Calculated properties

At the r²SCAN level, HfRe2 (P63/mmc, #194) shows an average volume per atom of 17.1 Å^3/atom.
According to r2SCAN+rVV10, Zn2GeSiN4 (P21) has a formation energy of -0.70 eV atom⁻¹.
According to r2SCAN+rVV10, the (010) surface of CsErCdTe3 (Cmcm) (remark: 4f levels left out) has a depth of the conduction band minimum below the vacuum level in semilocal DFT of 1.05 eV and an ionisation energy I at the semilocal level of 2.76 eV.
According to r2SCAN+rVV10, BaAg2Te2 (101) (Pnma, #62) has a surface formation energy of 0.59 J m⁻².
According to r²SCAN, YZnGa (P63/mmc, #194) has a theoretical density of 6.18 g/cm^3, a ΔE vs. competing phases of 24 meV/atom, a cohesive energy of 3.46 eV atom⁻¹ and an electronic DOS g(E_F) of 0.39 per eV per atom.
Experimentally, CaSn(BO3)2 (R-3) has a density of 4.22 g/cm³ (nordenskiöldine, dolomite type, calculated from X-ray cell). At the r²SCAN level, dolomite-type CaSn(BO3)2 shows a theoretical density of 4.17 g/cm^3, a ΔE vs. competing phases of -16 meV/atom and a cohesive energy of 6.11 eV atom⁻¹.
At the r2SCAN+rVV10 level, Na3Mg2SbS6 (C2/m, #12) shows a formation energy of -1.21 eV atom⁻¹.
At the r²SCAN level, ScZr2Co (011) (Pnma, #62) (treated as non-magnetic) shows a surface formation energy of 1.58 J m⁻².